Simulation summary

Pt-Ni compound Pt4Ni5 (space group I4/mmm, #139), (100) face, 3.9 Å film by GGA-PBEsol => vacuum work function 4.90 eV
Sc3InAl2N6 (scandium indium aluminum nitride) (space group Pmmm, #47), germanium-for-aluminum substitution (GeAl), 1 in 8 by r2SCAN+D3(BJ)-ATM (remark: doubtful) => net μ_spin per cell 0.333 μ_B, largest atomic spin magnetic moment 0.070 μ_B
Ruddlesden-Popper barium orthostannate, bismuth-for-tin substitution (BiSn), 1 in 5 by DD-RSH-CAM => computed energy of the lowest unoccupied state relative to the highest occupied state 2.175 eV, net μ_spin per cell 1 μ_B, largest atomic spin magnetic moment 0.285 μ_B
Sc-Ag-Ga compound ScAgGa (space group P-6m2, #187), palladium-for-silver substitution (PdAg), 25% Pd by HSE12s => density of states within about 0.4 eV of the Fermi energy 0.419 states/eV per atom
Mg2TiAu3 (space group P4/mmm), (110) surface, 8.9 Å film by MS-PBEl => vacuum work function 3.97 eV
YCd2BiO6 (yttrium cadmium bismuth oxide) (space group R3, #146), neutral vacancy on the bismuth sublattice (VBi), 40-atom cell by HSE06 => computed widest DOS gap near the Fermi level EF 1.671 eV, computed energy of the lowest unoccupied state relative to the highest occupied state 1.671 eV, net μ_spin per cell 5 μ_B, largest atomic spin magnetic moment 0.863 μ_B
Mg2Au3Bi (space group P4/mmm), Ge substituting for Bi, 1 in 4 by r2SCAN+SOC => density of states within about 0.4 eV of the Fermi energy 0.363 states/eV per atom
Ti3TeSe2 (space group C2/m, #12) by rev-vdW-DF2 (remark: doubtful: it relaxed to a cell whose proportions differ from the given one's by over 8%) => mean atomic volume 19.9 Å³ per atom